* Zn3InFeO6 (R3m, No. 160): PET-OMat-S (machine-learned potential) compression modulus 139 GPa